Task: estimate the r2SCAN result for Ca3 Mg2 Se6 Sr1 in No. 5.
Answer: crystal density 4.027 g/cm3, mean nearest-neighbour (NN) spacing 2.841 angstrom, a 7.209 angstrom, b-axis lattice constant 12.37 angstrom, cell parameter along the c axis 7.205 angstrom and lattice parameter β (conventional cell) 110.4 °

Q: What does HSE06 give for C1 Co1 Y2 Zn1 in No. 123?
A: The V/N is 18 Å³/atom.

Task: estimate the HSE06 result for Al1 Cd1 In1 Se4 in No. 82 (on the lattice of MgInAlSe4).
Answer: calculated electronic band gap 2.4 eV

Q: What does HSE12 give for MnCo in Pmma (at 2 GPa)?
A: The density of states within about 0.2 eV of the Fermi energy is 0.388 states/eV per atom and the mean carrier speed at the Fermi energy is 6.514 10⁵ m/s.